{"compound": "antipolar Pbca ZrO2 (100) slab in vacuum (6 cation layers)", "system": "top and bottom surfaces each with 2 O swapped for as many NH per 27 Å², Miller indices of the 10.1 × 5.3 × 5.1 Å cell", "method": "r2SCAN+rVV10", "remark": "not checked against measurements; the bare film is only metastable", "energy of reaction of the bare film with NH3 to release H2O, per O replaced by NH (exothermic if negative) [eV]": 0.923}
{"compound": "a free-standing (101) film of 5 cation layers cut from tetragonal (P42/nmc) Hf0.5Zr0.5O2", "system": "indexed on a 3.6 × 3.6 × 5.2 Å cell, Hf and Zr in alternate planes, with 5 H2O taken up on each face per 45 Å² cell", "method": "LDA on r2SCAN+rVV10 geometries", "remark": "the same calculation in r2SCAN+rVV10 missed its lab check; the bare film is only metastable; it may have no barrier to the lower form; only metastable", "mean H2O uptake energy per molecule, relative to the adsorbate-free film (negative if downhill) [eV]": -1.401}